r2SCAN+rVV10 predicts that the etch step H(g) → H (on its neighbour Si), with the surface's Si-Si parted (the first reaction of H• near the Si-Si back bond of (*Si)2(*SiF)SiF) on F-terminated Si(100)-(2×1), one F per dimer atom (1.18 nm² surface cell) has a length of the Si–H bond formed in the reaction, in the product geometry of 1.52 Å.